When the reaction Ga(CH3)2* → GaCH3* + CH3* (decomposition of an adsorbed fragment; the group's CH3 moves to a surface Si atom that is three or more bonds from its site, and its Ga atom bonds to a surface Si atom that is two bonds from its site) at the two atoms of one dimer (Si-Ga(CH3)2 and Si-CH3) on otherwise adsorbate-free Si(001)-(2×1) (slab model with a 2.36 nm² lateral cell) is calculated with r²SCAN+rVV10 (remark: this method missed its lab check on barriers; a state with two lone dangling bonds may have a lower, spin-polarized form; the reference surface relaxed to a lower form), the forward activation energy is 0.19 eV and the reverse reaction barrier is 1.39 eV.
When the reaction N-H* + Ta(OEt)5 → N-Ta(OEt)4* + EtOH (first ligand exchange) on β-Si₃N₄(0001) with respective NH₂ and NH surface densities of 6.0 and 6.0 nm⁻² (simulation box cross-sectional area: 1.50 nm2) is calculated with HSE06-D3(BJ)//r²SCAN+rVV10 with a ωB97M-V cluster correction (remark: r2SCAN+rVV10 missed its lab check on barriers), the barrier height ΔE‡ referenced to the adsorbed reactant state is 0.95 eV, the TS energy relative to isolated reactants is -0.59 eV, the reverse barrier height measured from the adsorbed product state is 0.33 eV and the overall ΔE‡ including the desorption step (greatest rise from any state to any that follows it) is 1.18 eV.
When the reaction Co(C5H5)(CO)* → Co(C5H5)* + CO* (further dissociation; following CoCp(CO)2 → Co(C5H5)(CO)* + CO*; the grafted Co is bonded to four Ta of the surface) on bare Ta(110) (1.23 nm² cell) is calculated with r²SCAN+rVV10 (remark: not checked against measurements; a structure isn't fully relaxed; the saddle may be that of another motion), the forward activation energy is 0.90 eV and the reverse reaction barrier is 1.03 eV.
When the reaction O-GaEt2* + H2O2 → O-GaEt(OOH)* + C2H6 (co-reactant's ligand exchange; following O-H* + GaEt3 → O-GaEt2* + C2H6; the grafted Ga is bonded to one O and one OH of the surface) on hydroxylated α-cristobalite SiO₂(101) (single silanols, 4.9 OH/nm²) (simulation box cross-sectional area: 1.63 nm2) is calculated with r²SCAN+rVV10 (remark: this method missed its lab check on barriers), the barrier height ΔE‡ referenced to the adsorbed reactant state is 1.01 eV, the TS energy relative to isolated reactants is 0.14 eV and the reverse barrier height measured from the adsorbed product state is 1.13 eV.
We ran r²SCAN+rVV10 on the reaction N2H4(g) → N2H3* + H* (dissociative adsorption; N2H3 goes to the Al atom and H to the N atom) at two bonded surface atoms (bare Al and bare N) on clean AlN(11-20) slab (simulation box cross-sectional area: 1.07 nm2) (remark: this method missed its lab check on barriers) and found that its barrier height ΔE‡ referenced to the adsorbed reactant state is 1.73 eV, its TS energy relative to isolated reactants is -0.83 eV and its reverse barrier height is 1.24 eV.
When the reaction W(CO)5* → W(CO)4* + CO* (further dissociation; following W(CO)6 → W(CO)5* + CO*; the grafted W is bonded to four Cu of the surface) on Cu(111) surface, no adsorbates or surface termination groups (slab model with a 0.88 nm² lateral cell) is calculated with r²SCAN+rVV10 (remark: not checked against measurements), the forward activation energy is 0.70 eV and the reverse reaction barrier is 0.21 eV.
When the ligand transfer O* + CF4 → O-CF3* + F*, which hands F to a top Ti atom (originally bonded to 5 O) on pristine anatase TiO₂(101) (periodic surface cell, 1.55 nm² in area) is calculated with HSE06-D3(BJ)//r²SCAN+rVV10 (remark: not checked against measurements), the intrinsic barrier from the adsorbed state is 2.66 eV, the transition state energy with respect to the separated reactants is 2.43 eV, the E_a,rev is 3.63 eV and the overall barrier height, max(E_j − E_i) for state j after state i is 2.66 eV.
When the etch step (*Ge)(*Si)GeF2 + HF(g) → (*Ge)GeF3 + *SiH (HF breaking the Ge-Si back bond; once the site has reacted with 1 F2) on fluorine-passivated Si₀.₅Ge₀.₅(100)-2×1 surface with a single F bonded to every dimer atom (Ge site (starting bonds F 1.72, F 1.78, Si 2.40, Ge 2.43 Å) whose 2.40 Å bond is broken, cell area 1.22 nm²) is calculated with r²SCAN+rVV10 (remark: this method missed its lab check on barriers; one random arrangement of the alloy), the ΔE‡ relative to the adsorbed reactants is 1.93 eV, the TS energy relative to isolated reactants is 1.36 eV and the activation energy of the reverse reaction is 1.62 eV.
When the etch step SF6(g) → F (on 2 Zr) + SF5 (on 1 O and 1 Zr) (SF6 breaking its S-F bond) on clean (001)-oriented slab of monoclinic ZrO₂ (periodic surface cell, 1.07 nm² in area) is calculated with HSE06-D3(BJ)//r²SCAN+rVV10 (remark: not checked against measurements; a lower path may exist; the surface is metastable, as it has a lower form), the intrinsic barrier from the adsorbed state is 1.56 eV, the transition state energy with respect to the separated reactants is 1.21 eV, the E_a,rev is 4.36 eV and the overall barrier height, max(E_j − E_i) for state j after state i is 1.56 eV.
We ran rev-vdW-DF2//r²SCAN+rVV10 on the reaction AlEt3 → AlEt2* + Et* (dissociative adsorption) on bare TiN(100) (1.16 nm² cell) (remark: r2SCAN+rVV10 missed its lab check on barriers) and found that its forward reaction barrier from the adsorbed state is 1.24 eV, its E_TS relative to separated reactants is -0.66 eV and its reverse reaction barrier is 0.02 eV.
We ran HSE06-D3(BJ)//r²SCAN+rVV10 on the etch step *Ga + *OH + HF(g) → *Ga-F + H2O(g) (HF turning OH into H2O; once the site has reacted with 1 HF) on clean β-Ga₂O₃(010) surface (simulation box with 1.37 nm² in-plane area) (remark: not checked against measurements; the surface is metastable, as it has a lower form) and found that its ΔE‡ relative to the adsorbed reactants is 0.04 eV, its TS energy relative to isolated reactants is -0.23 eV and its activation energy of the reverse reaction starting from the adsorbed products is 0.98 eV.
We ran r²SCAN+rVV10 on the reaction Si-H + HBr → Si-Br + H2 of one molecule with one Si-H bond in amorphous Si:H at 10 at.% H concentration (cell composition H₁₂Si₁₀₈) (at one representative 1.5 Å bond, attacked Si with bond lengths Si–H 1.50 Å and Si–Si 2.38, 2.39 and 2.41 Å, leaving H bonded to 1 Si) (remark: barely checked against measurements; a learned potential made the glass; probably about 0.2 eV too low, to judge by coupled cluster on molecules) and found that its transition-state energy above the molecule's lowest state beside the bond is 0.16 eV.
When the etch step (*Ge)SiH2Cl + HF(g) → *GeH + SiH2ClF(g) (HF breaking the last Si-Ge back bond) on H-Ge(111) surface with each top Ge atom singly terminated (simulation box with 1.25 nm² in-plane area) is calculated with r²SCAN+rVV10 (remark: this method missed its lab check on barriers), the ΔE‡ relative to the adsorbed reactants is 1.48 eV, the TS energy relative to isolated reactants is 1.23 eV and the activation energy of the reverse reaction starting from the adsorbed products is 2.40 eV.
We ran rev-vdW-DF2//r²SCAN+rVV10 on the reaction O-H* + AlMe2Cl → O-AlMe2* + HCl (first ligand exchange) on hydroxylated α-Al2O3(0001), with 15.3 bridging OH per nm² (1.37 nm² cell) (remark: r2SCAN+rVV10 missed its lab check on barriers; a lower path may exist; the saddle may be that of another motion) and found that its barrier height ΔE‡ referenced to the adsorbed reactant state is 1.27 eV, its TS energy relative to isolated reactants is -0.57 eV, its reverse barrier height measured from the adsorbed product state is 0.28 eV and its overall ΔE‡ including the desorption step (greatest rise from any state to any that follows it) is 1.55 eV.
We ran r²SCAN+rVV10 on the reaction Si-N + H2S → Si-SH + H-N of one molecule with one Si-N bond in a-SiOCN containing 11 at.% H (Si₄₀O₄₀N₁₈C₁₀H₁₄ cell) (bond with min. E_TS among those tested) (remark: barely checked against measurements; the glass is a bond-switching model; probably about 0.2 eV too low, to judge by coupled cluster on molecules; the attacked bond doesn't fully break) and found that its transition-state energy above the molecule's lowest state beside the bond is 0.68 eV.
We ran rev-vdW-DF2 on r²SCAN+rVV10 geometries on the reaction Si-H + HCl → Si-Cl + H2 of one molecule with one Si-H bond in amorphous Si₄₆N₃₂C₂₆H₂₈ (SiCN:H, [H] = 21 at.%) (bond with min. E_TS among those tested) (remark: barely checked against measurements; the glass is a bond-switching model; this glass's gap and easiest reactions may be those of defects; probably about 0.2 eV too low, to judge by coupled cluster on molecules) and found that its transition-state energy above the molecule's lowest state beside the bond is 0.89 eV.
When the reaction CH3* + H* → CH4(g) (recombinative desorption) at two bonded surface atoms (Ga-CH3 and N-H) on GaAs (110) surface, otherwise clean (slab model with a 1.35 nm² lateral cell) is calculated with RPBE//r²SCAN+rVV10 (remark: r2SCAN+rVV10 missed its lab check on barriers), the forward activation energy is 2.01 eV and the reverse reaction barrier relative to the adsorbed product state is 1.48 eV.
When the reaction Si-Si + NH3 → Si-NH2 + H-Si of one molecule with one Si-Si bond in Si₅₂N₅₆H₁₆ model of Si-rich a-SiN:H with 13% hydrogen content (bond with min. E_TS among those tested) is calculated with r²SCAN on r²SCAN+rVV10 geometries (remark: barely checked against measurements; the glass is a bond-switching model; probably about 0.2 eV too low, to judge by coupled cluster on molecules; a higher saddle may lie on the way), the transition-state energy above the molecule's lowest state beside the bond is 1.05 eV.
We ran rev-vdW-DF2//r²SCAN+rVV10 on the reaction H2Se(g) → SeH* + H* (dissociative adsorption; SeH goes to the Al atom and H to the As atom) at two bonded surface atoms (bare Al and bare As) on clean AlAs(110) slab (simulation box cross-sectional area: 1.36 nm2) (remark: r2SCAN+rVV10 missed its lab check on barriers) and found that its barrier height ΔE‡ referenced to the adsorbed reactant state is 0.71 eV, its TS energy relative to isolated reactants is -0.30 eV and its reverse barrier height is 0.96 eV.
When the reaction 2 N (adatoms) → N2(g) (desorption of a group V dimer) at two adatoms in neighbouring hollows (bare N and bare N) on clean Al0.25Ga0.75N(0001) with N adatoms (not counting the cost of moving one adatom there from the 2×2 pattern, 1.04 nm² cell) is calculated with r²SCAN+rVV10 (remark: not checked against measurements; a higher saddle may lie on the way; a spin crossing wasn't calculated; its electronic state is in doubt; one random arrangement of the alloy), the forward activation energy is 2.50 eV.
When the ligand transfer F* + BBr3 → Br* + BFBr2, which hands Br to a top Hf atom (originally bonded to 5 F and 1 O) on amorphous HfO2 with 6.7 F per nm² (1.19 nm² cell) is calculated with HSE06-D3(BJ)//r²SCAN+rVV10 (remark: r2SCAN+rVV10 missed its lab check on barriers; no saddle was found; one patch of a glass that a learned potential made; the surface is metastable, as it has a lower form), the intrinsic barrier from the adsorbed state is 1.01 eV.
We ran PBE0-D3(BJ) on r²SCAN+rVV10 geometries on the reaction Si-O + HF → Si-F + H-O of one molecule with one Si-O bond in amorphous-phase La₂Si₂O₇ (for cleavage of one 1.64 Å bond chosen for its low final-state energy, with attack on Si bound to 4 O and the leaving O bridging 1 Si and 2 La at 96° and 108° to the cleaved bond) (remark: barely checked against measurements; a learned potential made the glass; other bonds change too; probably about 0.2 eV too low, to judge by coupled cluster on molecules; the search is unsure in glasses with a metal; the highest of 2 saddles; includes the molecule's move from another atom, where it may react more easily; a higher saddle may lie on the way) and found that its transition-state energy above the molecule's lowest state beside the bond is 1.16 eV.
When the reaction H2S(g) → SH* + H* (dissociative adsorption; SH goes to the In atom and H to the Sb atom) at two bonded surface atoms (bare In and bare Sb) on adsorbate-free InSb(110) (slab model with a 1.80 nm² lateral cell) is calculated with HSE06-D3(BJ)//r²SCAN+rVV10 (remark: r2SCAN+rVV10 missed its lab check on barriers), the forward reaction barrier from the adsorbed state is 1.17 eV, the E_TS relative to separated reactants is 0.38 eV and the reverse reaction barrier is 0.72 eV.
When the reaction P=O + HCl → P(Cl)-OH of one molecule with one P=O bond in P2O5-SiO2 glass with an atomic ratio Si:P of 8:1 (model composition Si₃₂P₄O₇₄) (bond with min. E_TS among those tested) is calculated with rev-vdW-DF2 on r²SCAN+rVV10 geometries (remark: barely checked against measurements; the glass is a bond-switching model; probably about 0.2 eV too low, to judge by coupled cluster on molecules), the transition-state energy above the molecule's lowest state beside the bond is 0.94 eV.
We ran rev-vdW-DF2 on r²SCAN+rVV10 geometries on the reaction Ge-Ge + CH3OH → Ge-OCH3 + H-Ge of one molecule with one Ge-Ge bond in amorphous-phase GeSe (reaction at one typical bond 2.72 Å long, with 2 Se and 1 Ge around the attacked germanium and 2 Se and 2 Ge around the outgoing one, whose remaining bonds lie 114°, 115° and 127° from the reacting bond) (remark: barely checked against measurements; a learned potential made the glass; probably about 0.2 eV too low, to judge by coupled cluster on molecules) and found that its transition-state energy above the molecule's lowest state beside the bond is 1.33 eV.
We ran RPBE//r²SCAN+rVV10 on the reaction Cl* + H* → HCl(g) (recombinative desorption) at two bonded surface atoms (C-Cl and C-H) on diamond (110) (H-terminated apart from the reacting site) (slab model with a 1.07 nm² lateral cell) (remark: r2SCAN+rVV10 missed its lab check on barriers; a higher saddle may lie on the way; the saddle may be that of another motion) and found that its forward activation energy is 1.76 eV, its reverse reaction barrier relative to the adsorbed product state is 0.02 eV and its E_a,overall incl. desorption (largest energy increase from any state to a later one) is 1.76 eV.
When the reaction Se-Se + H2S → Se-SH + H-Se of one molecule with one Se-Se bond in amorphous GeSe2 (at the bond with the lowest transition state found) is calculated with r²SCAN on r²SCAN+rVV10 geometries (remark: barely checked against measurements; a learned potential made the glass; probably about 0.2 eV too low, to judge by coupled cluster on molecules; a higher saddle may lie on the way), the transition-state energy above the molecule's lowest state beside the bond is 1.19 eV.
We ran PBE0-D3(BJ) on r²SCAN+rVV10 geometries on the reaction Si-O + CH3OH → Si-OCH3 + H-O of one molecule with one Si-O bond in amorphous-phase HfSiO₄ (mean value for 3 representative bonds) (remark: barely checked against measurements; a learned potential made the glass; probably about 0.2 eV too low, to judge by coupled cluster on molecules; the search is unsure in glasses with a metal; at some sites the attacked bond doesn't fully break; at some sites a higher saddle may lie on the way; at some sites it includes the molecule's move from another atom, where it may react more easily) and found that its transition-state energy above the molecule's lowest state beside the bond is 1.62 eV.
We ran RPBE//r²SCAN+rVV10 on the etch step (*N)(*O)2SiF + HF(g) → (*N)(*O)SiF2 + *OH (HF breaking the Si-O back bond, with a neighbouring group of the surface as the proton's relay) on a-Si₂N₂O with coverages of 1.7 nm⁻² for NH₂, 3.4 nm⁻² for OH and 3.4 nm⁻² for NH (initial d(Si–F) = 1.59 Å, d(Si–O) = 1.62 and 1.62 Å, d(Si–N) = 1.70 Å at the reacting Si, cleaved bond 1.62 Å, cell area 1.18 nm²) (remark: r2SCAN+rVV10 missed its lab check on barriers; its edge-sharing tetrahedra may be unusually reactive; one patch of a glass that a learned potential made; one site of one small amorphous model; the saddle may be that of another motion; the surface is metastable, as it has a lower form) and found that its ΔE‡ relative to the adsorbed reactants is 1.98 eV, its TS energy relative to isolated reactants is 1.49 eV and its activation energy of the reverse reaction is 1.47 eV.
We ran r²SCAN+rVV10 on the ligand transfer F* + SiBr4 → Br* + SiFBr3, which hands Br to a top In atom (originally bonded to 6 F) on (01-12) InF₃ (periodic surface cell, 1.17 nm² in area) (remark: this method missed its lab check on barriers) and found that its intrinsic barrier from the adsorbed state is 0.28 eV, its transition state energy with respect to the separated reactants is -0.23 eV and its activation energy of the reverse reaction, measured from the adsorbed products is 1.07 eV.
When the ligand transfer Cl* + Sn(acac)2 → acac* + SnCl(acac), which hands acac to a top Ni atom (originally bonded to 5 Cl) on (10-14) NiCl₂ (periodic surface cell, 1.44 nm² in area) is calculated with rev-vdW-DF2//r²SCAN+rVV10 (remark: r2SCAN+rVV10 missed its lab check on barriers; a lower path may exist; crowded by its periodic images; no saddle was found; the barrier may be largely the molecule's release from another site), the intrinsic barrier from the adsorbed state is 1.14 eV.
We ran rev-vdW-DF2 on r²SCAN+rVV10 geometries on the reaction In-O + H2 → In-H + H-O of one molecule with one In-O bond in amorphous InGaZnO4 (at one 2.2 Å bond picked for a low transition state, with the attacked In bonded to 5 O, and the leaving O to 2 Zn and 2 In at angles of 103°, 104° and 105° to the bond) (remark: barely checked against measurements; a learned potential made the glass; other bonds change too; probably about 0.2 eV too low, to judge by coupled cluster on molecules; the search is unsure in glasses with a metal; reducing the cations instead may be far more favourable; next to no barrier is left with zero-point energy) and found that its transition-state energy above the molecule's lowest state beside the bond is 0.01 eV.